First-principles data

- monoclinic LiAgAl2TeSe3 (No. 8): DFT (PBEsol) (remark: doubtful) hole effective mass mh* harmonically averaged over directions 0.656 m0
- orthorhombic Ti4Co3Cu (No. 47): r2SCAN meta-GGA (remark: doubtful) lowest zone-centre optic mode frequency (negative when imaginary) 61.65 1/cm
- rhombohedral MnFe2Ni (No. 166): DFT (PBEsol) (remark: doubtful) magnetic moment 0.6 Bohr magnetons per atom
- cubic TiAuGa (No. 216): r2SCAN-L V/N 19 Å3/atom
- monoclinic Mg2BN2I (No. 15): DFT (PBEsol) effective mass of electrons 0.29 m0
- orthorhombic ZrVIr (No. 74): SCAN density of electronic states g(E) within roughly 0.2 eV on either side of the Fermi level 0.682 states/eV per atom
- Be2SeS (Imma): PET-OMAD-S+D3(BJ) (machine-learned potential) V/N 16 Å3/atom
- rhombohedral In3Al2As3Bi2 (No. 160): HSE06 hybrid DFT calculated band-gap energy 0.0 eV
- LuTi2Mn3 (P4/mmm): PBEsol+DMFT largest long-lived d-shell local moment in the paramagnetic state 1.146 Bohr magnetons, maximum short-time (τ = 0) d-shell moment 2.236 Bohr magnetons, effective mass enhancement 2.013
- rhombohedral CsAuF6 (No. 166), under biaxial strain of -1% in the (0001) plane: r2SCAN meta-GGA strain energy Es 0.504 meV/atom, mean in-plane stress σ∥ (positive = tensile) -0.453 GPa
- HfAg (P21/m): r2SCAN meta-GGA calculated band-gap energy 0.0 eV
- BaZnGa2Al (I-4m2), -1% uniaxial strain along [001]: r2SCAN+SOC calculated band-gap energy 0.0 eV